Calculated properties

Crystal; Space group; Case; Method; Calculated electronic band gap [eV]
InAlTe2; -; sheet; revPBE; 1.52
Zn4Se2TeS; I-42m; (100) surface, 5.7 Å film; HSE06@PBE; 3.07
Y2GaN3; R3; -; PBE0@PBE; 3.37
L12 GaFe3(111) surface; Pm-3m; film 8.4 angstroms in thickness; r2SCAN meta-GGA; 0.00